| compound | symmetry | case | functional | remark | result | experimental value |
|---|---|---|---|---|---|---|
| MoSeTe | - | isolated sheet, +2.4% in-plane biaxial strain | r2SCAN | - | strain energy per atom 14.70 meV atom⁻¹; mean normal membrane stress (tension positive) 2.755 N/m | - |
| monoclinic Ni₂PdIrSi₂Ge₂ | Pm, #6 | - | PET-OMat-S (machine-learned potential) | - | bulk modulus K 151 GPa | - |
| MgGeO2 | P4mm | at 6 GPa | rev-vdW-DF2 | - | lattice parameter along the a axis 3.758 Å; cell length c 10.46 Å; density ρ 4.348 g/cm^3; mean nearest-neighbour (NN) spacing 2.010 Å; min. O–1NN distance 1.918 Å; longest O bond length in the first coordination shell 2.140 Å | - |
| CeMo2CSi2 | P4/mmm | +1% biaxial strain in the (110) plane | PBEsol | doubtful | DOS near EF (about ±0.2 eV) 0.803 states/eV per atom | - |
| hexagonal SnKP | P6₃mc, #186 | - | PBEsol | - | V/N 28.8 Å³ per atom | - |
| SnScSbSe₄ | - | isolated sheet | MACE-MPA-0 (machine-learned potential) | - | average in-plane Young's modulus Y2D 60.62 N/m | - |
| trigonal Hg₂Cd₄S₅Te | P3m1, #156 | - | PBE | - | density ρ 5.665 g/cm^3; mean nearest-neighbour (NN) spacing 2.592 Å; lattice parameter along the a axis 4.279 Å; cell length c 21.05 Å; average Hg-site bond length (4 nearest neighbors) 2.671 Å | - |
| hexagonal GaBP₂ | P6̄m2, #187 | - | LDA | - | bulk modulus K 56 GPa | - |
| rhombohedral Al₂CdPdLi₄ | R3m, #160 | - | PBE | - | density ρ 3.991 g/cm^3; mean nearest-neighbour (NN) spacing 2.638 Å; lattice parameter along the a axis 4.441 Å; cell length c 21.96 Å; average Al-site bond length (14 nearest neighbors) 2.913 Å | - |
| monoclinic Zn₄ScNaP₄ | P2/m, #10 | - | PET-OMat-S (machine-learned potential) | - | lowest ω_opt(Γ) (< 0 if imaginary) 76.60 cm⁻¹ | - |
| GaS | P63/mmc | - | PBE+D3(BJ) | - | E_f -0.49 eV atom⁻¹ | GaS (hexagonal, P63/mmc): formation enthalpy = -209.2 kJ/mol (298 K) |
| V3ReS4Se4 | P-6m2 | - | LDA | - | DOS near EF (about ±0.4 eV) 0.638 states/eV per atom; spin polarization P close to the Fermi level -5.96 %; largest single-site spin moment (m_max) 0.819 μ_B | - |
| orthorhombic AgNi₄Pt₂Fe₅ | Pmm2, #25 | - | PBEsol | - | magnetic moment per atom 1.38 μB per atom | - |
| tetragonal GeCuPF | P4/mmm, #123 | keeping the SnCuPF lattice | r2SCAN | - | DOS near EF (about ±0.2 eV) 0.202 states/eV per atom; average vF 10.28 10⁵ m/s; modulus of rigidity (Hill average) 30.13 GPa; polycrystalline Young's modulus (Hill) 71.86 GPa; stiffness matrix element C11 59.87 GPa; stiffness matrix element C12 -6.72 GPa | - |
| trigonal SnTaSe₄ | P3̄m1, #164 | biaxial ε∥ = -3%, (0001) plane | PBE+D3(BJ) | - | lattice parameter along the a axis 3.540 Å; cell length c 12.35 Å; density ρ 7.626 g/cm^3; mean nearest-neighbour (NN) spacing 2.634 Å; min. Ta–1NN distance 2.612 Å; longest Ta bond length in the first coordination shell 2.612 Å | - |
| monoclinic ordered Ge₀.₂₅Si₀.₇₅O₂ | C2, #5 | biaxial ε∥ = +1.6%, (001) plane | PBE+D3(BJ) | - | calculated minimum direct band gap 4.977 eV | - |